Calculated properties

When Al(N(CH3)2)F2 adsorbed at the Al/Ni-terminated (110) face of NiAl is calculated with rev-vdW-DF2, the longest Al-F bond length within the adsorbate is 1.81 Å.